crystal & symmetry & system & theory & remark & result \\
\hline
(100)-oriented AgLaOSe surface & P4/nmm & 8.2 Å film & DFT-LDA & - & electron affinity 3.11 eV \\
MnFe4Co2Ni & I4/mmm & neutral Ni vacancy, 32-atom cell, from the pure elements & DFT (PBEsol) & - & formation energy 1.57 eV \\
IrLi$_{2}$I$_{3}$Br$_{3}$ & P1 & - & DFT (PBEsol) & doubtful: it includes the strain energy of another functional's geometry & energy of mixing from Li2IrBr6 and Li2IrI6 in the P-31m structure -2.547 meV/atom \\
VW & Fd-3m & (110) surface, 8.7 Å film & AM05 & - & work function 4.38 eV \\
Sc4AuAg2In & R-3m & neutral Au-on-Sc antisite (14-fold site), 32-atom cell & r2SCAN meta-GGA & - & density of states within about 0.4 eV of the Fermi level 0.659 states/eV per atom \\
L12 NiFe$_{3}$ & - & neutral Fe-site vacancy, 32-atom cell & r2SCAN meta-GGA & - & density of states within about 0.4 eV of the Fermi level 0.841 states/eV per atom; spin polarisation near the Fermi level -68.97 %; net spin moment of the cell 70.7 μB; largest spin moment on one atom 2.929 μB \\
Sn$_{4}$ZrS$_{10}$ & C2/m & two-dimensional crystal, 1 layer & DFT-LDA & - & hole mass (harmonic mean over directions) 0.334 m_e \\
PtMo$_{4}$Ta$_{5}$ & P4/mmm & - & r2SCAN meta-GGA & - & lattice constant a 3.243 Å; lattice constant c 15.89 Å; density 14.74 g/cm³; mean distance to the nearest neighbour 2.769 Å; shortest distance between two atoms 2.727 Å \\
(100)-oriented SnMgSr surface & Pnma & 4.0 Å film & r2SCAN meta-GGA & - & mean distance to the nearest neighbour 3.150 Å; distance between the film's outermost nuclei 2.614 Å; shortest distance between two atoms 2.996 Å \\
Cs2AgAs & Cmcm & neutral Ag vacancy, 32-atom cell & DFT (PBEsol) & doubtful: the moment doesn't fit the electron count, so bands are partly filled on this k-mesh & net spin moment of the cell 0.671 μB; largest spin moment on one atom 0.123 μB \\
ordered HfSi$_{0.5}$Ge$_{0.5}$O$_{4}$ & I-4m2 & - & HSE06 hybrid DFT & - & density 7.320 g/cm³; mean distance to the nearest neighbour 1.750 Å; lattice constant a 6.607 Å; lattice constant c 6.086 Å; mean distance from Si to its 4 nearest neighbours 1.629 Å; mean distance from Ge to its 4 nearest neighbours 1.728 Å \\
CuZnCr4S8 & I-4m2 & neutral Cu-on-Cr antisite, 28-atom cell & r2SCAN meta-GGA & - & density of states within about 0.4 eV of the Fermi level 0.329 states/eV per atom; spin polarisation near the Fermi level 57.27 %; net spin moment of the cell 17.14 μB; largest spin moment on one atom 2.952 μB \\